Relaxed structures from a DFT study of interstitial F in a stack of monoclinic HfO2(010) between TiN(001) electrodes with 7.5 more O per nm²

They can include metastable forms and reference structures, such as a clean host or a free molecule. Learned potentials proposed many of the starting structures, and made any amorphous part.

A periodic cell (FHf56N60O128Ti60), relaxed in r2SCAN:
305
Lattice="10.59 0 0 3.6134 10.0883 0 0.1705 -0.6816 30.7804" pbc="T T T"
Ti 1.563 4.275 -0.003
Ti 3.868 6.003 0.027
Ti 12.731 8.517 0.012
Ti 3.27 1.756 0.136
N 8.265 7.268 0.126
N 10.073 4.881 0.189
N 5.935 5.519 0.208
N 12.409 6.407 0.23
N 10.687 8.917 0.23
N 9.567 0.396 0.314
N 5.276 1.468 0.323
N 1.197 2.201 0.291
N 7.549 3.123 0.31
N 3.564 3.887 0.269
N 4.236 8.01 0.314
N 6.56 9.73 0.319
Ti 9.992 4.723 2.083
Ti 8.267 7.265 2.061
N 7.366 0.949 2.216
Ti 7.66 3.05 2.218
N 12.065 4.315 2.242
Ti 5.949 5.569 2.24
Ti 10.633 8.975 2.211
N 0.898 0.089 2.332
Ti 9.433 0.523 2.266
Ti 5.317 1.376 2.308
N 3.234 1.786 2.312
Ti 1.143 2.21 2.273
Ti 3.586 3.893 2.339
N 7.994 5.18 2.26
N 3.882 5.978 2.268
Ti 12.421 6.404 2.267
N 6.274 7.642 2.34
Ti 4.223 8.078 2.346
N 12.712 8.499 2.299
N 8.615 9.335 2.322
Ti 6.568 9.726 2.298
N 9.713 2.653 2.363
N 5.61 3.484 2.361
N 10.323 6.837 2.354
Ti 10.336 6.822 4.284
Ti 0.874 0.106 4.447
N 9.411 0.521 4.427
Ti 7.355 0.947 4.421
N 5.302 1.368 4.435
Ti 3.244 1.782 4.41
N 1.172 2.217 4.424
Ti 9.704 2.659 4.432
N 3.547 3.896 4.435
Ti 12.057 4.34 4.415
N 10.023 4.751 4.444
N 5.949 5.564 4.435
Ti 3.86 5.99 4.413
N 12.378 6.415 4.445
N 4.179 8.091 4.437
Ti 12.687 8.479 4.447
N 10.66 8.913 4.433
Ti 8.623 9.335 4.443
N 6.552 9.764 4.434
N 7.673 3.068 4.463
Ti 5.63 3.475 4.465
Ti 8.024 5.155 4.491
N 8.315 7.247 4.463
Ti 6.266 7.663 4.452
N 3.207 1.809 6.528
Ti 3.514 3.883 6.537
N 12.05 4.339 6.509
N 8.033 5.213 6.5
F 10.344 6.841 6.496
Ti 4.212 8.089 6.526
N 12.674 8.466 6.531
N 8.614 9.351 6.51
Ti 6.557 9.811 6.539
N 0.877 0.113 6.564
Ti 9.421 0.532 6.584
N 7.34 0.943 6.63
Ti 5.253 1.353 6.559
Ti 1.173 2.254 6.593
N 9.714 2.609 6.552
N 5.608 3.462 6.601
N 3.889 5.98 6.595
N 6.241 7.683 6.625
Ti 7.66 2.96 6.66
Ti 5.925 5.553 6.655
Ti 12.561 6.36 6.716
Ti 8.14 7.33 6.704
Ti 10.665 9.112 6.681
Ti 9.973 4.579 6.898
N 9.431 0.368 8.571
N 5.107 1.428 8.582
N 1.163 2.246 8.581
N 3.522 3.943 8.605
N 5.912 5.57 8.599
N 8.253 7.546 8.65
N 4.208 8.101 8.634
N 10.676 8.906 8.602
N 6.515 9.793 8.601
Ti 0.878 0.066 8.74
N 7.574 2.828 8.687
N 12.622 6.472 8.652
Ti 5.477 3.369 8.75
N 9.427 4.335 8.802
N 10.459 5.248 8.768
Ti 3.972 6.004 8.922
Ti 6.234 7.792 8.944
Ti 7.425 0.874 9.123
Ti 3.139 1.812 9.227
Ti 12.766 8.401 9.251
Ti 9.821 2.387 9.448
Ti 1.654 4.227 9.504
Ti 9.963 7.136 9.519
Ti 8.404 9.696 9.467
Ti 7.723 4.551 9.92
O 0.945 0.439 10.502
O 6.35 0.412 10.552
O 5.778 3.496 10.567
O 8.657 1.245 10.666
O 2.78 3.004 10.712
O 10.838 3.198 10.742
O 3.728 0.705 10.776
O 3.952 5.933 10.836
O 11.305 7.842 10.834
O 6.088 8.045 10.821
O 9.22 6.035 10.927
O 8.696 8.445 10.993
O 13.62 8.426 10.994
O 12.038 5.292 11.075
O 6.771 5.666 11.078
O 8.474 3.664 11.284
Hf 4.786 9.153 11.91
Hf 10.293 4.708 12.043
Hf 5.136 4.791 12.007
Hf 12.872 6.833 12.15
Hf 10.264 9.167 12.067
Hf 7.593 7.067 12.233
Hf 3.076 1.871 12.357
Hf 8.362 2.001 12.502
O 1.527 0.743 13.051
O 6.847 0.803 13.132
O 4.504 3.216 13.242
O 11.385 5.869 13.348
O 3.501 5.657 13.43
O 6.12 5.921 13.364
O 3.701 8.197 13.43
O 11.684 8.34 13.416
O 6.369 8.401 13.416
O 1.909 3.179 13.525
O 9.809 3.253 13.475
O 8.757 5.726 13.508
O 9.036 8.276 13.489
O 9.494 0.754 13.637
O 7.139 3.266 13.582
O 4.175 0.77 13.704
Hf 11.102 1.908 14.448
Hf 5.739 1.949 14.47
Hf 4.953 6.998 14.561
Hf 10.248 6.966 14.577
Hf 3.094 4.182 14.884
Hf 7.616 9.248 14.925
Hf 12.922 9.223 14.899
Hf 8.395 4.202 14.952
O 0.423 0.195 15.599
O 5.703 0.231 15.636
O 4.745 5.289 15.676
O 10.035 5.3 15.729
O 1.677 2.812 16.014
O 4.32 2.816 15.951
O 6.966 2.824 16.041
O 9.628 2.807 16.016
O 3.515 7.851 16.046
O 6.174 7.888 15.985
O 11.477 7.884 15.981
O 8.814 7.859 16.06
O 8.356 0.24 16.339
O 2.126 5.31 16.264
O 7.416 5.331 16.305
O 3.05 0.243 16.362
Hf 5.756 4.224 17.066
Hf 11.059 4.194 17.073
Hf 4.948 9.264 17.086
Hf 10.251 9.27 17.078
Hf 8.369 1.949 17.499
Hf 3.072 1.953 17.491
Hf 7.543 6.998 17.521
Hf 12.833 6.977 17.507
O 1.364 0.893 18.189
O 6.67 0.882 18.205
O 5.842 5.928 18.223
O 11.147 5.912 18.222
O 4.497 3.331 18.511
O 9.793 3.332 18.54
O 1.856 3.342 18.618
O 7.148 3.346 18.628
O 3.679 8.378 18.558
O 6.331 8.387 18.611
O 8.979 8.387 18.561
O 11.631 8.373 18.61
O 3.199 5.914 18.932
O 8.491 5.921 18.94
O 4.006 0.892 18.964
O 9.305 0.88 18.964
Hf 11.013 1.949 19.655
Hf 5.722 1.956 19.65
Hf 4.896 7 19.657
Hf 10.195 6.996 19.654
Hf 3.125 4.214 20.086
Hf 8.418 4.212 20.09
Hf 7.602 9.264 20.086
Hf 12.892 9.256 20.09
O 0.409 0.227 20.769
O 5.699 0.24 20.778
O 4.826 5.294 20.802
O 10.123 5.292 20.802
O 1.694 2.826 21.128
O 6.985 2.83 21.136
O 6.167 7.868 21.119
O 11.461 7.866 21.128
O 4.342 2.829 21.17
O 9.635 2.819 21.172
O 3.524 7.878 21.219
O 8.819 7.88 21.199
O 3.048 0.23 21.548
O 8.343 0.231 21.549
O 7.468 5.296 21.518
O 12.77 5.29 21.515
Hf 5.779 4.226 22.23
Hf 11.07 4.212 22.22
Hf 4.951 9.259 22.25
Hf 10.244 9.266 22.248
Hf 3.076 1.944 22.656
Hf 8.364 1.942 22.668
Hf 7.555 7.017 22.663
Hf 12.848 7.001 22.674
O 1.356 0.883 23.374
O 6.648 0.882 23.397
O 11.204 5.876 23.447
O 5.904 5.893 23.469
O 9.79 3.348 23.664
O 4.501 3.351 23.675
O 6.349 8.401 23.723
O 8.991 8.399 23.73
O 1.841 3.32 23.751
O 7.128 3.322 23.757
O 3.696 8.4 23.772
O 11.638 8.383 23.751
O 3.285 5.925 24.038
O 8.593 5.921 24.006
O 4.005 0.912 24.13
O 9.283 0.887 24.128
Hf 5.689 1.973 24.848
Hf 10.982 1.962 24.817
Hf 4.93 7.033 24.837
Hf 10.228 7.005 24.809
Hf 3.063 4.232 25.154
Hf 8.334 4.268 25.158
Hf 7.557 9.3 25.289
Hf 12.869 9.27 25.308
O 10.841 0.34 26.042
O 5.569 0.325 26.104
O 9.54 2.955 26.209
O 11.514 7.881 26.246
O 6.163 8 26.204
O 1.622 2.807 26.319
O 6.895 2.889 26.317
O 4.302 3.012 26.26
O 9.822 5.5 26.251
O 4.498 5.555 26.274
O 8.845 7.946 26.281
O 12.465 5.262 26.378
O 7.194 5.357 26.385
O 3.564 7.977 26.437
O 2.89 0.388 26.636
O 8.154 0.295 26.671
Hf 10.266 9.127 27.322
Hf 5.007 9.292 27.335
Hf 10.975 4.17 27.503
Hf 5.696 4.427 27.578
Hf 8.299 2.088 27.657
Hf 2.797 6.478 27.707
Hf 8.283 6.526 27.72
Hf 3.158 2.128 27.767
O 10.01 2.649 28.602
O 11.644 5.719 28.621
O 4.908 2.828 28.695
O 6.582 5.943 28.691
O 9.933 7.507 28.724
O 9.218 5.065 28.833
O 0.6 0.308 28.913
O 1.914 3.312 28.882
O 7.237 3.425 28.889
O 4.029 5.372 28.871
O 7.653 8.16 28.871
O 12.971 7.948 29.013
O 5.228 8.187 29.024
O 6.289 -0.139 29.094
O 3.268 0.764 29.169
O 8.5 0.812 29.217
Ti 10.222 1.399 30
Ti 10.556 6.151 30.108
Ti 6.4 7.088 30.229
Ti 8.852 8.636 30.19
Ti 5.737 2.855 30.442
Ti 8.16 4.369 30.402
Ti 4.793 9.291 30.534
Ti 7.44 0.339 30.682

A periodic cell (Hf56N60O128Ti60), relaxed in r2SCAN:
304
Lattice="10.59 0 0 3.6134 10.0883 0 0.1705 -0.6816 30.7804" pbc="T T T"
Ti 1.554 4.276 0.008
Ti 3.859 6 0.029
Ti 12.723 8.508 0.022
Ti 3.271 1.756 0.147
N 8.265 7.258 0.143
N 10.067 4.876 0.204
N 5.93 5.527 0.218
N 12.406 6.404 0.246
N 10.686 8.915 0.245
N 9.569 0.386 0.327
N 5.277 1.463 0.332
N 1.195 2.197 0.304
N 7.542 3.127 0.321
N 3.562 3.884 0.28
N 4.232 8.004 0.328
N 6.556 9.722 0.331
Ti 10 4.753 2.116
Ti 8.288 7.253 2.106
N 7.368 0.948 2.23
Ti 7.672 3.052 2.21
Ti 10.633 8.929 2.247
Ti 9.425 0.522 2.266
Ti 5.321 1.371 2.315
N 3.235 1.781 2.321
Ti 1.139 2.203 2.283
Ti 3.583 3.892 2.342
N 12.066 4.307 2.261
N 7.992 5.176 2.28
Ti 5.955 5.571 2.251
N 3.878 5.974 2.284
Ti 12.385 6.408 2.298
N 12.712 8.496 2.324
N 8.612 9.332 2.344
Ti 6.567 9.717 2.305
N 0.897 0.084 2.352
N 9.713 2.635 2.375
N 5.609 3.484 2.361
N 10.326 6.834 2.364
N 6.265 7.64 2.354
Ti 4.214 8.07 2.357
N 9.411 0.513 4.441
Ti 7.358 0.938 4.43
N 5.305 1.366 4.442
Ti 3.246 1.776 4.42
N 1.176 2.207 4.445
Ti 9.717 2.688 4.45
N 3.55 3.889 4.441
Ti 12.057 4.333 4.427
N 5.946 5.563 4.442
Ti 3.845 5.989 4.439
Ti 10.334 6.813 4.414
N 4.177 8.083 4.446
N 10.659 8.926 4.447
N 6.55 9.76 4.448
Ti 0.857 0.095 4.467
N 7.674 3.062 4.468
Ti 5.634 3.464 4.457
N 10.028 4.736 4.453
Ti 8.023 5.14 4.495
N 12.379 6.408 4.462
N 8.309 7.245 4.475
Ti 6.286 7.655 4.469
Ti 12.669 8.472 4.461
Ti 8.63 9.341 4.454
N 3.225 1.798 6.535
N 9.719 2.6 6.538
N 12.065 4.311 6.533
N 8.006 5.184 6.505
Ti 4.179 8.075 6.531
N 8.608 9.366 6.536
N 0.881 0.101 6.578
Ti 9.41 0.542 6.624
N 7.348 0.955 6.638
Ti 5.278 1.368 6.585
Ti 1.18 2.235 6.636
N 5.614 3.474 6.589
Ti 3.517 3.887 6.554
Ti 5.952 5.548 6.632
N 3.867 5.975 6.605
N 6.247 7.674 6.615
N 12.664 8.459 6.561
Ti 6.581 9.783 6.553
Ti 7.677 3.013 6.672
Ti 12.484 6.365 6.7
Ti 8.198 7.301 6.695
Ti 10.653 9.067 6.681
Ti 10.024 4.584 6.903
N 9.434 0.337 8.58
N 5.173 1.44 8.566
N 1.277 2.153 8.638
N 3.563 3.929 8.567
N 5.914 5.581 8.622
N 4.179 8.068 8.628
N 10.637 8.946 8.612
N 6.523 9.775 8.605
Ti 0.88 0.004 8.7
N 7.609 3.009 8.684
N 9.62 5.309 8.713
N 12.485 6.412 8.659
N 8.212 7.583 8.665
Ti 5.549 3.425 8.839
N 10.401 4.167 8.883
Ti 3.956 6.008 8.858
Ti 6.236 7.754 8.931
Ti 7.447 0.923 9.103
Ti 3.209 1.767 9.22
Ti 12.709 8.369 9.257
Ti 8.472 9.656 9.408
Ti 1.776 4.176 9.472
Ti 9.923 7.176 9.502
Ti 10.079 2.25 9.833
Ti 7.98 4.717 9.76
O 0.817 0.41 10.486
O 6.345 0.418 10.518
O 5.567 3.344 10.629
O 8.617 1.173 10.69
O 2.775 3.003 10.684
O 3.715 0.7 10.759
O 3.916 5.873 10.801
O 11.329 7.858 10.807
O 6.083 7.966 10.821
O 8.724 8.443 10.95
O 11.98 5.222 11.022
O 9.293 6.085 11.036
O 13.637 8.37 10.984
O 8.666 3.619 11.081
O 6.874 5.511 11.058
O 10.912 2.791 11.281
Hf 4.794 9.137 11.894
Hf 5.141 4.769 11.981
Hf 10.286 9.185 12.047
Hf 10.328 4.669 12.083
Hf 12.883 6.79 12.104
Hf 7.619 7.021 12.202
Hf 3.069 1.88 12.345
Hf 8.394 2.048 12.489
O 1.544 0.727 13.039
O 6.869 0.834 13.096
O 4.496 3.236 13.259
O 6.124 5.945 13.304
O 11.408 5.866 13.344
O 3.51 5.662 13.411
O 3.713 8.208 13.413
O 11.69 8.345 13.4
O 6.387 8.401 13.402
O 1.921 3.181 13.536
O 7.148 3.306 13.531
O 8.76 5.726 13.533
O 9.046 8.277 13.451
O 9.493 0.778 13.626
O 9.782 3.29 13.557
O 4.189 0.783 13.676
Hf 11.111 1.908 14.437
Hf 5.753 1.962 14.439
Hf 4.971 7.008 14.535
Hf 10.253 6.972 14.56
Hf 3.11 4.187 14.881
Hf 12.927 9.226 14.88
Hf 7.624 9.254 14.897
Hf 8.401 4.205 14.967
O 0.431 0.199 15.583
O 5.722 0.238 15.603
O 4.772 5.294 15.649
O 10.045 5.311 15.733
O 1.687 2.815 16.012
O 4.334 2.822 15.95
O 6.979 2.834 16.011
O 9.642 2.812 16.044
O 3.523 7.856 16.03
O 6.182 7.893 15.972
O 8.82 7.871 16.041
O 11.484 7.889 15.969
O 3.062 0.246 16.348
O 8.368 0.243 16.331
O 2.145 5.312 16.269
O 7.423 5.342 16.318
Hf 5.764 4.231 17.058
Hf 11.068 4.197 17.073
Hf 4.955 9.269 17.072
Hf 10.256 9.278 17.059
Hf 8.379 1.95 17.498
Hf 3.08 1.957 17.482
Hf 7.549 7.011 17.514
Hf 12.84 6.986 17.499
O 1.367 0.897 18.177
O 6.666 0.891 18.187
O 5.84 5.938 18.214
O 11.154 5.92 18.219
O 4.505 3.339 18.508
O 3.684 8.384 18.549
O 8.985 8.394 18.55
O 1.866 3.344 18.619
O 9.803 3.341 18.552
O 7.156 3.35 18.618
O 6.335 8.396 18.607
O 11.635 8.382 18.604
O 3.2 5.923 18.935
O 8.492 5.931 18.942
O 4.008 0.899 18.964
O 9.307 0.886 18.966
Hf 5.728 1.961 19.644
Hf 10.201 7.002 19.647
Hf 11.023 1.951 19.652
Hf 4.901 7.005 19.651
Hf 3.132 4.219 20.082
Hf 8.427 4.217 20.085
Hf 7.608 9.269 20.081
Hf 12.898 9.258 20.086
O 0.419 0.228 20.764
O 5.711 0.243 20.77
O 4.836 5.298 20.798
O 10.13 5.297 20.8
O 1.701 2.829 21.129
O 6.993 2.834 21.131
O 6.173 7.872 21.117
O 11.467 7.869 21.125
O 4.35 2.832 21.171
O 9.643 2.823 21.176
O 3.529 7.881 21.219
O 8.825 7.886 21.198
O 2.189 5.291 21.52
O 7.476 5.297 21.521
O 3.058 0.232 21.551
O 8.353 0.232 21.552
Hf 5.785 4.228 22.227
Hf 11.075 4.215 22.219
Hf 4.957 9.262 22.248
Hf 10.249 9.268 22.245
Hf 3.081 1.948 22.655
Hf 8.371 1.944 22.667
Hf 7.561 7.02 22.662
Hf 12.853 7.003 22.674
O 1.358 0.886 23.373
O 6.65 0.885 23.393
O 11.207 5.879 23.447
O 5.906 5.896 23.468
O 4.507 3.353 23.678
O 9.796 3.35 23.669
O 6.354 8.402 23.725
O 8.997 8.402 23.731
O 1.847 3.321 23.756
O 7.133 3.323 23.76
O 3.702 8.401 23.775
O 11.643 8.385 23.754
O 3.286 5.927 24.046
O 8.595 5.924 24.011
O 4.007 0.915 24.136
O 9.284 0.891 24.136
Hf 5.695 1.972 24.848
Hf 10.988 1.961 24.82
Hf 4.935 7.032 24.838
Hf 10.232 7.006 24.81
Hf 3.069 4.232 25.158
Hf 8.342 4.267 25.159
Hf 7.563 9.3 25.29
Hf 12.875 9.271 25.312
O 10.853 0.336 26.043
O 5.58 0.322 26.103
O 9.545 2.954 26.218
O 6.168 7.998 26.207
O 1.628 2.805 26.327
O 6.9 2.886 26.323
O 4.308 3.012 26.267
O 9.827 5.5 26.256
O 4.503 5.556 26.281
O 8.848 7.945 26.287
O 11.519 7.88 26.251
O 12.47 5.259 26.386
O 7.199 5.352 26.388
O 3.568 7.977 26.445
O 2.901 0.385 26.646
O 8.165 0.291 26.686
Hf 10.27 9.124 27.328
Hf 5.016 9.287 27.34
Hf 10.981 4.169 27.509
Hf 5.703 4.418 27.577
Hf 8.302 2.087 27.666
Hf 2.797 6.478 27.712
Hf 8.285 6.523 27.722
Hf 3.162 2.126 27.776
O 10.016 2.643 28.61
O 11.648 5.715 28.631
O 4.911 2.826 28.706
O 6.585 5.934 28.695
O 9.934 7.501 28.733
O 9.222 5.062 28.838
O 0.599 0.296 28.921
O 1.915 3.307 28.895
O 7.241 3.424 28.899
O 4.025 5.371 28.883
O 7.651 8.148 28.883
O 12.969 7.944 29.026
O 5.23 8.176 29.032
O 6.29 -0.15 29.104
O 3.263 0.762 29.18
O 8.497 0.817 29.236
Ti 10.228 1.391 30.004
Ti 10.556 6.148 30.121
Ti 6.406 7.063 30.241
Ti 8.851 8.617 30.201
Ti 8.179 4.377 30.408
Ti 5.743 2.862 30.454
Ti 4.797 9.273 30.539
Ti 7.433 0.32 30.69
